formula & space group & case & theory & remark & result \\
\hline
a Si dangling bond (backed by three C) near the interface of SiO2 on the polar faces of 4H-SiC & - & 0.8 Å into the 4H-SiC from interface 1, the Si face, (0001), of 4H-SiC against SiO2, total charge 0, reaction: Si• + HCl → Si-Cl + H & r2SCAN & one path at one site in one model; the released atom ends up bonded, not free; the reactants have a lower arrangement; not checked against measurements & IS energy referenced to the separated reactants, neutral dangling bond and gas-phase HCl 0.59 eV \\
orthorhombic nickel monosilicide & Pnma, No. 62 & Nb replacing Ni & PBEsol & not checked against measurements & hydrostatic strain-induced shift in formation energy at ΔV/V = -1.5% 202 meV; hydrostatic strain-induced shift in formation energy at ΔV/V = +1.5% -195 meV; formation energy shift under -2% in-plane biaxial strain on (001) 158 meV; formation energy shift under +2% in-plane biaxial strain on (001) -218 meV; change in defect formation energy at -1% strain under uniaxial stress along [100] 64 meV; change in defect formation energy at +1% strain under uniaxial stress along [100] -66 meV \\
interstitial O in amorphous In-Ga-Zn-O with an In:Ga:Zn atomic ratio of 1:4:1 & - & at a site where it rests at charge 0 as a peroxide ion, with O bonded to Ga at 1.91 Å, Zn at 1.94 Å, and O bonded to Ga at 1.86 Å, In at 2.26 Å, Fermi level at the conduction band minimum, against ½O2 & HISS & a learned potential made the glass; not checked against measurements, and a related check on crystals missed; one site in one model & formation energy in charge state -2 -2.45 eV \\
β-Ga$_2$O$_3$ (space group C2/m) doped with 9.5×10²⁰ cm⁻³ Ge substituting for 2.5% of the Ga & - & charge-neutral periodic doping, site bonded to 4 oxygen atoms, cell fixed to the undoped r2SCAN lattice, dopant site symmetry m, no spin-orbit interaction & LAK on r²SCAN geometries & not checked against measurements; another form is close in energy, and other methods may prefer it & E$_F$ − E$_{CBM}$ 1.016 eV \\
amorphous SiOₓ with x = 1.75 (modelled as Si40O70) & - & reaction Si-Si + HF → Si-F + H-Si of one molecule with one Si-Si bond, at one 2.29 Å bond picked for a low transition state, with the attacked Si bonded to 3 O and 1 Si, and the leaving Si to 3 O and 1 Si at angles of 100°, 109° and 120° to the bond & PBE0-D3(BJ) on r²SCAN+rVV10 geometries & barely checked against measurements; the glass is a bond-switching model; other bonds change too; probably about 0.2 eV too low, to judge by coupled cluster on molecules & transition-state energy relative to the gas-phase molecule and pristine glass 1.40 eV; activation energy E$_a$ from the lowest-energy pre-reaction state at the bond 1.14 eV \\
the reaction CH3CH* → CH3* + CH* on Cu(111) & - & - & harmonic transition-state theory on RPBE//rev-vdW-DF2 & - & log10(k$_1$/s⁻¹), forward step, T = 200 °C -1.9; log10(k$_1$/s⁻¹), forward step, T = 300 °C 0.6; log10(k$_1$/s⁻¹), forward step, T = 400 °C 2.4; log10 of the backward rate constant in site⁻¹ s⁻¹ at 300 °C and unit coverages 8.3 \\
amorphous Al$_2$O$_3$ with 7.2×10¹⁴ OH/cm² & - & reaction O-H* + MoO2Cl2 → O-MoO2Cl* + HCl at a full inhibitor layer of HCOOH (bound by HCOOH + OH* → CHO2* + H2O; 4.5 per nm²), surface cell area 1.11 nm² & r²SCAN+rVV10 & an unconfirmed saddle; one patch of a glass that a learned potential made; the slab has a lower form & interatomic distance between the reacting hydrogen and chlorine atoms at the transition state 1.39 Å; interatomic distance between the reacting molybdenum and oxygen atoms at the transition state 2.01 Å; interatomic distance between the reacting oxygen and hydrogen atoms at the transition state 1.51 Å; interatomic distance between the reacting molybdenum and chlorine atoms at the transition state 2.77 Å \\
4H-SiC & P63mc & interstitial N, net spin 1 μB at charge 0 and 0 μB at charge -1, in a metastable form at charge -1 & HISS & this method missed its lab check & (0/−) defect level above the top of the valence band 2.81 eV; (0/−) defect level below the bottom of the conduction band 0.87 eV \\
AlN (wurtzite), In content 16.7% of cation sites & - & film orientation (0001), 0% biaxial strain, single quasi-random Al$_{40}$In$_8$N$_{48}$ supercell, mono-domain & r2SCAN & not checked against measurements & C11 363 GPa; C12 132 GPa; C13 104 GPa; C33 359 GPa; C44 105 GPa \\
one He atom on free-standing graphene with a six-atom hole (one ring) whose 6 rim atoms each carry one H & - & at the transition state for passing through & r²SCAN+rVV10 & - & harmonic wavenumber ν̃ of the highest-frequency guest mode (rigid membrane) 454 cm-1; guest harmonic frequency ω (mode 2 in descending order, sheet held rigid) 433 cm-1; imaginary frequency ν$_i$ of the reaction-coordinate mode (fixed membrane) 250 cm-1 \\
monoclinic hafnium oxide & - & Co at an interstitial site, lowest-energy configuration for each charge state & DD-r²SCAN & the supercell may bias an open shell's anisotropy; not checked against measurements & change in formation energy per unit tensile biaxial strain in the (001) plane for charge state +3 with the Fermi level at the valence band maximum -109 meV/%; dE_f/dε (uniaxial stress ∥ [100], tensile ε > 0, q = +3, E$_F$ = E$_{VBM}$) 11 meV/% \\
an O vacancy in amorphous Ga-Zn oxide (Ga:Zn = 1:2) & - & 156-atom sample no. 2, Fermi level at the conduction band minimum, against ½O2 & HISS & a learned potential made the glass; not checked against measurements; corrected for the glass's own relaxation & E$_{form}$ (q = 0, most stable site) 3.44 eV \\